Q: What does ωB97M-V//ωB97X-D3(BJ) give for the protolytic cleavage of a ligand from ScCl3 by (CH3)2NNH2 yielding Sc(CH3N(CH3)NH)Cl2 and HCl in the gas phase (remark: this method missed its lab check on transition metals' reaction enthalpies)?
A: The Δ_rH(298 K) is 11.1 kJ/mol, the Gibbs free energy change for the reaction at 100 °C and 1 bar is 19.8 kJ/mol, the Gibbs free energy change for the reaction at 200 °C and 1 bar is 22.2 kJ/mol, the Gibbs free energy change for the reaction at 300 °C and 1 bar is 24.5 kJ/mol and the Gibbs free energy change for the reaction at 400 °C and 1 bar is 26.6 kJ/mol.

Q: What does PBE0-D3(BJ)//ωB97X-D3(BJ) give for the gas-phase abstraction Ir(MeCp)(cod) + CH3 → Ir(cyclo[CH2CH2CHCHCH2CHCHCH])(MeCp) + CH4 (cod: 1,5-cyclooctadiene) (remark: the same calculation in ωB97M-V missed its lab check on transition metals' reaction enthalpies)?
A: The Δ_rH(298 K) is -58.3 kJ/mol.

Task: estimate the CCSD(T)//ωB97X-D3(BJ) result for the gas-phase silylation reaction CuCl + Si2H6 → Cu(SiH3) + SiH3Cl (remark: not checked against measurements).
Answer: Δ_rH(298 K) -22.8 kJ/mol

Task: estimate the PBE0-D3(BJ)//ωB97X-D3(BJ) result for MoI4 + N2O → MoOI4 + N2 (O transfer, gas phase) (remark: the same calculation in ωB97M-V missed its lab check on transition metals' reaction enthalpies).
Answer: Δ_rH(298 K) -211.1 kJ/mol

Q: What does PBE0-D3(BJ) give for the gas-phase reaction GaMe2(NHMe) → GaHMe2 + HN=CH2 (remark: not checked against measurements)?
A: The ΔH_rxn at 298 K is 167.2 kJ/mol and the reaction entropy at 298 K and 1 bar is 156 J/(mol K).

Task: estimate the r2SCAN-D4//PBE0-D3(BJ) result for the gas-phase reaction MoEt4 → MoHEt3 + C2H4 (remark: not checked against measurements).
Answer: ΔH_rxn at 298 K 131.6 kJ/mol

Task: estimate the ωB97M-V//PBE0-D3(BJ) result for the gas-phase reaction Zr(NMe2)3(StBu) → Zr(NMe2)3(SH) + Me2C=CH2 (remark: not checked against measurements).
Answer: ΔH_rxn at 298 K 63.7 kJ/mol, reaction Gibbs free energy at 298 K and 1 bar 4 kJ/mol, reaction Gibbs free energy at 500 K and 1 bar -37 kJ/mol and reaction Gibbs free energy at 700 K and 1 bar -79 kJ/mol

Q: What does PBE0-D3(BJ) give for the gas-phase reaction V(OtBu)4 + H2O → V(OH)(OtBu)3 + tBuOH (remark: not checked against measurements)?
A: The ΔH_rxn at 298 K is 21.4 kJ/mol and the reaction entropy at 298 K and 1 bar is 51 J/(mol K).

Q: What does PBE0-D3(BJ) give for the gas-phase reaction SiCl3(NMe2) → SiHCl3 + MeN=CH2 (remark: not checked against measurements)?
A: The ΔH_rxn at 298 K is 176.6 kJ/mol and the reaction entropy at 298 K and 1 bar is 162 J/(mol K).

Q: What does PBE0-D3(BJ) give for the gas-phase reaction SiH3(NMe2) + NH3 → SiH2(NH2)(NMe2) + H2?
A: The ΔH_rxn at 298 K is -49.8 kJ/mol and the reaction entropy at 298 K and 1 bar is -28 J/(mol K).

Q: What does ωB97M-V//PBE0-D3(BJ) give for the gas-phase reaction CH3CH(CH3)CHC(CH3)CH3 → CH3C(CH3)CC(CH3)CH3 + H2 (remark: not checked against measurements)?
A: The Δ_rH(298 K) is 158.3 kJ/mol.

Task: estimate the r2SCAN-D4//ωB97X-D3(BJ) result for the gas-phase reaction Si(CH3)3(OCH3) + B(OH)(OSiH3)2 → Si(CH3)3(OB(OSiH3)2) + CH3OH (second reactant: a molecular model of boron's hydroxyl; surface modeled: silica) (remark: not checked against measurements).
Answer: Δ_rH(298 K) -9.5 kJ/mol

Q: What does PBE0-D3(BJ) give for the gas-phase reaction Ta(NtBu)H(NEtMe)2 → Ta(NtBu)(NEtMe) + HNEtMe (remark: not checked against measurements)?
A: The ΔH_rxn at 298 K is 337.4 kJ/mol and the reaction entropy at 298 K and 1 bar is 186 J/(mol K).

Task: estimate the PW6B95-D3(BJ)//ωB97X-D3(BJ) result for the gas-phase protolysis MoCp(CO)2(NO) + HI → MoI(CO)2(NO) + CpH (remark: the same calculation in ωB97M-V missed its lab check on transition metals' reaction enthalpies).
Answer: Δ_rH(298 K) 94.6 kJ/mol

Q: What does ωB97M(2)//PBE0-D3(BJ) give for the gas-phase reaction Si(OMe)3(OiPr) → SiH(OMe)3 + Me2CO (remark: not checked against measurements)?
A: The ΔH_rxn at 298 K is 170.3 kJ/mol.

Task: estimate the CCSD(T)//PBE0-D3(BJ) result for the gas-phase reaction HfI4 + H2S → HfI3(SH) + HI (remark: not checked against measurements).
Answer: ΔH_rxn at 298 K 54.6 kJ/mol

Q: What does ωB97M-V//PBE0-D3(BJ) give for the gas-phase reaction ZnMe2 + H2S → ZnMe(SH) + CH4 (remark: not checked against measurements)?
A: The ΔH_rxn at 298 K is -109.5 kJ/mol, the reaction Gibbs free energy at 298 K and 1 bar is -110 kJ/mol, the reaction Gibbs free energy at 500 K and 1 bar is -110 kJ/mol and the reaction Gibbs free energy at 700 K and 1 bar is -110 kJ/mol.

Task: estimate the r2SCAN-D4//PBE0-D3(BJ) result for the gas-phase reaction Ni(acac)2 → Ni(CH3C(O)CHCO)(acac) + CH3 (acac: acetylacetonate) (remark: not checked against measurements; the program warned about an electronic state; a ground state's spin is unsure).
Answer: Δ_rH(298 K) 278.5 kJ/mol

Q: What does r2SCAN+rVV10//PBE0-D3(BJ) give for the gas-phase reaction NH2CH2CH2NH2 → CH2CHNH2 + NH3 (remark: not checked against measurements)?
A: The Δ_rH(298 K) is 28.4 kJ/mol.

Q: What does ωB97M-V//ωB97X-D3(BJ) give for the gas-phase silylation reaction SiHCl3 + SiH4 → SiH3SiCl3 + H2 (remark: not checked against measurements)?
A: The Δ_rH(298 K) is 15.1 kJ/mol, the Gibbs free energy change for the reaction at 100 °C and 1 bar is 21.2 kJ/mol, the Gibbs free energy change for the reaction at 200 °C and 1 bar is 22.7 kJ/mol, the Gibbs free energy change for the reaction at 300 °C and 1 bar is 23.9 kJ/mol and the Gibbs free energy change for the reaction at 400 °C and 1 bar is 24.8 kJ/mol.

Task: estimate the ωB97M-V//PBE0-D3(BJ) result for the gas-phase reaction Sn(iPr)(NMe2)3 + NH3 → Sn(NH2)(NMe2)3 + C3H8 (remark: not checked against measurements).
Answer: ΔH_rxn at 298 K -20.5 kJ/mol, reaction Gibbs free energy at 298 K and 1 bar -28 kJ/mol, reaction Gibbs free energy at 500 K and 1 bar -35 kJ/mol and reaction Gibbs free energy at 700 K and 1 bar -42 kJ/mol

Task: estimate the PBE0-D3(BJ)//ωB97X-D3(BJ) result for the metathesis reaction WCl5 + Si2H6 → WHCl4 + SiH3SiH2Cl in the gas phase (remark: not checked against measurements; strong spin-orbit coupling is left out).
Answer: Δ_rH(298 K) -0.2 kJ/mol

Q: What does CCSD(T)//PBE0-D3(BJ) give for the gas-phase reaction HfCp2Cl2 + HF → HfCpFCl2 + CpH (remark: not checked against measurements)?
A: The ΔH_rxn at 298 K is -32.9 kJ/mol.

Task: estimate the ωB97M-V//ωB97X-D3(BJ) result for the gas-phase reaction Mo(MeCp)(CO)2(NO) + Si(NH2)4 → Mo(NH2)(CO)2(NO) + Si(NH2)3(cyclo[C(CH3)CHCHCHCH]) (second reactant: a molecular model of an amino group; surface modeled: silicon nitride) (remark: not checked against measurements).
Answer: Δ_rH(298 K) 275.3 kJ/mol, Gibbs free energy change for the reaction at 100 °C and 1 bar 258.2 kJ/mol, Gibbs free energy change for the reaction at 200 °C and 1 bar 253.5 kJ/mol, Gibbs free energy change for the reaction at 300 °C and 1 bar 248.8 kJ/mol and Gibbs free energy change for the reaction at 400 °C and 1 bar 244.1 kJ/mol

Q: What does PW6B95-D3(BJ)//ωB97X-D3(BJ) give for the protolytic elimination of HBr from BBr3 + HCOOH to form BBr2OCHO in the gas phase?
A: The Δ_rH(298 K) is -24.0 kJ/mol.

Task: estimate the PBE0-D3(BJ)//ωB97X-D3(BJ) result for the gas-phase reaction Si(CH3)3(NHSi(CH3)3) + HOSiH2OSiH2OH → Si(CH3)3(OSiH2OSiH2OH) + Si(CH3)3(NH2) (second reactant: a molecular model of a pair of neighbouring silanols; surface modeled: silica) (remark: not checked against measurements).
Answer: Δ_rH(298 K) -54.6 kJ/mol

Task: estimate the ωB97M(2)//PBE0-D3(BJ) result for the gas-phase reaction Ir(acac)(CO)2 + H2 → IrH(CO)2 + Hacac (acac: acetylacetonato) (remark: not checked against measurements).
Answer: ΔH_rxn at 298 K 203.1 kJ/mol

Task: estimate the ωB97M-V//ωB97X-D3(BJ) result for the gas-phase abstraction CuCl + SiH3 → Cu + SiH3Cl (remark: this method missed its lab check on transition metals' reaction enthalpies).
Answer: Δ_rH(298 K) -90.9 kJ/mol, Gibbs free energy change for the reaction at 100 °C and 1 bar -76.9 kJ/mol, Gibbs free energy change for the reaction at 200 °C and 1 bar -73.0 kJ/mol, Gibbs free energy change for the reaction at 300 °C and 1 bar -69.3 kJ/mol and Gibbs free energy change for the reaction at 400 °C and 1 bar -65.5 kJ/mol

Q: What does PW6B95-D3(BJ)//ωB97X-D3(BJ) give for the protolytic elimination of HF from WOF4 + N2H4 to form WO(NH2NH)F3 in the gas phase (remark: the same calculation in ωB97M-V missed its lab check on transition metals' reaction enthalpies)?
A: The Δ_rH(298 K) is 10.7 kJ/mol.

Task: estimate the rev-vdW-DF2//PBE0-D3(BJ) result for the gas-phase reaction Al(CH2CHCH2)(CH3)2 → AlH(CH3)2 + CH2CCH2 (remark: the same calculation in ωB97M-V missed its lab check).
Answer: Δ_rH(298 K) 162.0 kJ/mol

Q: What does PBE0-D3(BJ) give for the gas-phase reaction SbH2(vinyl) → SbH3 + C2H2 (remark: not checked against measurements)?
A: The ΔH_rxn at 298 K is 167.8 kJ/mol and the reaction entropy at 298 K and 1 bar is 127 J/(mol K).

Task: estimate the r2SCAN-D4//ωB97X-D3(BJ) result for the gas-phase reaction WF6 + Si(OH)(OSiH3)3 → W(OSi(OSiH3)3)F5 + HF (second reactant: a molecular model of a lone silanol; surface modeled: silica) (remark: not checked against measurements).
Answer: Δ_rH(298 K) -7.0 kJ/mol